Calculated properties

Q: What does LC-ωPBE-D3(BJ)/SMD//B3LYP-D4 give for the reaction Si(OH)₃-OZr(OH)₃ + HF₂⁻ (aqueous Si–O cleavage, Zr silicate cluster model) (with 3 extra explicit water molecules and 1 M etchant, via an associative route) (remark: this method missed its lab check; the change with temperature is unreliable; the metal has fewer neighbors than in many solids, so may react far more easily than its film; the metal may hold too few waters; forms with a further bridge, which can be much lower, were left out)?
A: The log10 of the reaction rate per bond in 1/s from the Eyring equation at 80 °C with 1 M etchant is 5.3.

Task: estimate the PBE0-D3(BJ)/SMD//B3LYP-D4 result for the aqueous cleavage of the Si-Ge bond of SiF3-GeH3 (a cluster model of SiGe) by OH⁻ (3 further explicit waters, etchant at 1 mol/L, associative path) (remark: this method missed its lab check; the change with temperature is unreliable; ωB97M-V's barriers for Ge and SiGe are far above those from measured etch rates).
Answer: log10 of the reaction rate per bond in 1/s from the Eyring equation at 80 °C with 1 M etchant 4.8

Task: estimate the PBE0-D3(BJ)/SMD//B3LYP-D4 result for the aqueous cleavage of the Ge-S bond of Ge(OH)3-SGeH3 (a cluster model of sulfur-passivated germanium) by H2O2 (keeping its O-O bond) (3 further explicit waters, etchant at 1 mol/L, associative path) (remark: this method missed its lab check; the change with temperature is unreliable).
Answer: log10 of the reaction rate per bond in 1/s from the Eyring equation at 80 °C with 1 M etchant -3.3

Task: estimate the PBE0-D3(BJ)/SMD//B3LYP-D4 result for the attack of aqueous F⁻, accompanied by NH₄⁺, on SiO₂ (modeled by the Si(OH)₃-OSiH₃ cluster) with rupture of the Si–O bond (associative mechanism, 3 additional explicit waters, preformed etchant complex at 1 mol/L) (remark: this method missed its lab check; the change with temperature is unreliable).
Answer: lg(k/s⁻¹) per bond from Eyring theory at 80 °C and c(preassociated etchant) = 1 mol/L 2.2

Q: What does r2SCAN-D4/SMD//B3LYP-D4 give for the aqueous cleavage of the Si-O bond of Si(OSiH3)2F-OSiH3 (a cluster model of SiO2) by water (helped by NH4⁺) (with 3 extra explicit water molecules and 1 M etchant, via an associative route) (remark: this method missed its lab check; the change with temperature is unreliable)?
A: The log10 of the reaction rate per bond in 1/s from the Eyring equation at 80 °C with 1 M etchant is 2.0.

Task: estimate the LC-ωPBE-D3(BJ)/SMD//B3LYP-D4 result for the cleavage of the Si–Br bond in the SiH(SiH₃)₂–Br cluster model of halogen-etched silicon by OH⁻ in aqueous solution (direct mechanism with no adduct intermediate, 3 additional explicit waters, etchant concentration 1 mol/L) (remark: this method missed its lab check; the change with temperature is unreliable; rough, as its top isn't a saddle).
Answer: log10 of the reaction rate per bond in 1/s from the Eyring equation at 80 °C with 1 M etchant 5.9

Q: What does PBE0-D3(BJ)/SMD//B3LYP-D4 give for H₃PO₄-induced Zr–N bond rupture in the oxidized zirconium nitride surface model Zr(OH)₃-NHZr(OH)₃ under aqueous conditions (3 added explicit waters, c(etchant) = 1 mol/L, via initial addition of the new group to the metal) (remark: this method missed its lab check; the change with temperature is unreliable; rough, as its top isn't a saddle; the metal has fewer neighbors than in many solids, so may react far more easily than its film; the metal may hold too few waters; ωB97M-V's barriers on metals are below measured ones; forms with a further bridge, which can be much lower, were left out)?
A: The log10 of the reaction rate per bond in 1/s from the Eyring equation at 80 °C with 1 M etchant is 4.1 and the log10 of the reaction rate per bond in 1/s from the Eyring equation at 160 °C with 1 M etchant is 5.7.

Task: estimate the ωB97M-V/C-PCM//B3LYP-D4 result for the aqueous cleavage of the Ge-O bond of Ge(GeH3)3-OGeH3 (a cluster model of germanium's native oxide) by water (+3 explicit H2O, pure H2O, direct, no adduct) (remark: this method missed its lab check; the change with temperature is unreliable).
Answer: log10 k (Eyring, per bond, k in s⁻¹, 80 °C, pure water) -4.4 and log10 k (Eyring, per bond, k in s⁻¹, 160 °C, pure water) -2.8

Q: What does r2SCAN-D4/SMD//B3LYP-D4 give for the aqueous cleavage of the Si-O bond of Si(OSiH3)F2-OSiH3 (a cluster model of SiO2) by H2PO4⁻ (3 further explicit waters, etchant at 1 mol/L, associative path) (remark: this method missed its lab check; the change with temperature is unreliable)?
A: The log10 of the reaction rate per bond in 1/s from the Eyring equation at 80 °C with 1 M etchant is 5.5 and the log10 of the reaction rate per bond in 1/s from the Eyring equation at 160 °C with 1 M etchant is 4.9.

Task: estimate the LC-ωPBE-D3(BJ)/SMD//B3LYP-D4 result for the Sn–O bond-breaking reaction of NH₃ with the Sn(CH₃)(OH)₂-OSn(OH)₂CH₃ cluster (Sn-oxo photoresist model) in water (3 added explicit waters, c(etchant) = 1 mol/L, via initial addition of the new group to the metal) (remark: this method missed its lab check; the change with temperature is unreliable; the metal has fewer neighbors than in many solids, so may react far more easily than its film; the metal may hold too few waters; ωB97M-V's barriers on metals are below measured ones; forms with a further bridge, which can be much lower, were left out).
Answer: log10 of the reaction rate per bond in 1/s from the Eyring equation at 80 °C with 1 M etchant 8.0

Q: What does PBE0-D3(BJ)/SMD//B3LYP-D4 give for the oxidation by aqueous H₂O₂ of the Si–Si bond in silicon modeled as a Si(OH)₃–SiH₃ cluster (explicit solvation by 2 extra waters, 1 molar etchant, oxidation in more than one elementary step) (remark: this method missed its lab check; the change with temperature is unreliable)?
A: The log10 of the reaction rate per bond in 1/s from the Eyring equation at 80 °C with 1 M etchant is -0.2.

Q: What does PBE0-D3(BJ)/SMD//B3LYP-D4 give for aqueous-phase Si–Cl bond breaking by F⁻ attack on a Si(SiH₃)₃–Cl cluster representing silicon after halogen etching (no further explicit waters, etchant at 1 mol/L, direct path with no adduct) (remark: this method missed its lab check; the change with temperature is unreliable; rough, as its top isn't a saddle; with so few waters the separated reactants lie too high, so the etchant seems too reactive)?
A: The log10 of the reaction rate per bond in 1/s from the Eyring equation at 80 °C with 1 M etchant is 8.6.